First-principles data

Task: estimate the PBEsol result for the band of the antisymmetric N-H stretch of NH2 bonded to Hf and Si (one mode per cell) at the reacting site after the step N-H* + HfCl4 → N-HfCl3* + HCl on α-cristobalite SiO2(101) with 4.9 NH2 per nm² (1.6 nm² cell) (remark: not checked against measurements; one of several forms of this termination; the product may have lower forms; rough, from few k-points).
Answer: sum of the two in-plane components of the infrared intensity per cell 42 km/mol